Calculated properties

optB88-vdW predicts that trichromium silicide (Cr₃Si) (Fm3̄m) (remark: doubtful) has a net magnetic moment μ of 0.33 μB per atom. PBEsol predicts that PtSnS (Pca2₁) (remark: doubtful) has an εs of 26.2.